DFT results

r²SCAN+rVV10 shifted to the HSE06 gap gives AsPoBr [P3m1] a refractive index at long wavelengths of 4.23, an electronic permittivity of 17.9, a refractive index at 589 nm of 5.26, a birefringence at long wavelengths of 0.272, a birefringence at 589 nm of 0.705 and an onset of direct absorption at 1 per μm of 0.57 eV. r²SCAN+rVV10 shifted to the HSE06 gap gives ZrSnS4 [C2/m, monoclinic] a refractive index at long wavelengths of 2.83, an electronic permittivity of 8.00, a refractive index at 589 nm of 3.41, a birefringence at long wavelengths of 0.415, a birefringence at 589 nm of 0.962 and an onset of direct absorption at 1 per μm of 1.74 eV. r²SCAN+U shifted to the HSE06 gap gives Rb2Cu2NiF6 [C2/m] a refractive index at long wavelengths of 1.61, an electronic permittivity of 2.60, a refractive index at 589 nm of 1.64, a birefringence at long wavelengths of 0.120, a birefringence at 589 nm of 0.145 and a Abbe number of 26. r²SCAN+rVV10 shifted to the HSE06 gap predicts that Sr2PaCl8 [C2/m, monoclinic] has a refractive index at long wavelengths of 1.69, an electronic permittivity of 2.87, a refractive index at 589 nm of 1.71, a birefringence at long wavelengths of 0.044, a birefringence at 589 nm of 0.048 and a Abbe number of 48. r²SCAN+rVV10 shifted to the HSE06 gap predicts that RbCeScSe5 [Cmcm, orthorhombic] has a refractive index at long wavelengths of 2.75, an electronic permittivity of 7.57, a refractive index at 589 nm of 3.35, a birefringence at long wavelengths of 0.194, a birefringence at 589 nm of 0.482 and an onset of direct absorption at 1 per μm of 1.54 eV. r²SCAN shifted to the HSE06 gap predicts that Ba3La2Ti2Nb2O15 [P-3m1, trigonal] has a refractive index at long wavelengths of 2.19, an electronic permittivity of 4.82, a refractive index at 589 nm of 2.26, a birefringence at long wavelengths of 0.085, a birefringence at 589 nm of 0.094 and a Abbe number of 25. r²SCAN shifted to the HSE06 gap predicts that Na4NpO4 [C2/m, monoclinic] has a refractive index at long wavelengths of 1.76, an electronic permittivity of 3.11, a refractive index at 589 nm of 1.86, a birefringence at long wavelengths of 0.117, a birefringence at 589 nm of 0.183 and an onset of direct absorption at 1 per μm of 2.18 eV. r²SCAN+rVV10 shifted to the HSE06 gap gives Cs2NaSmBr6 [Fm-3m, cubic] (remark: 4f levels left out) a refractive index at long wavelengths of 1.76, an electronic permittivity of 3.09, a refractive index at 589 nm of 1.79, a Abbe number of 32, an onset of direct absorption at 1 per μm of 5.52 eV and a calculated onset above band gap of 0.16 eV.